Computed values

When Sb3Al2N5 (I-4m2, #119) is calculated with AM05, the D(E) averaged from about 0.2 eV below to about 0.2 eV above E_F is 0.264 states/eV per atom. We ran PBEsol on CuIrSr2 (R3m, #160) and found that its D(E) averaged from about 0.2 eV below to about 0.2 eV above E_F is 0.578 states/eV per atom, its average Fermi velocity is 2.396 10⁵ m/s, its VRH shear modulus G is 12.90 GPa, its Hill-averaged Young's modulus is 33.81 GPa, its elastic modulus C11 is 88.88 GPa and its elastic modulus C12 is 35.96 GPa. We ran PBEsol on Mn2FeSn (F-43m) (remark: doubtful) and found that its D(E) averaged from about 0.2 eV below to about 0.2 eV above E_F is 0.468 states/eV per atom, its average Fermi velocity is 1.609 10⁵ m/s, its DOS spin polarization near E_F is 85.99 % and its largest on-site spin moment is 2.835 μ_B. When ZnW3 (Pm-3n, #223) is calculated with WC, the D(E) averaged from about 0.2 eV below to about 0.2 eV above E_F is 0.419 states/eV per atom.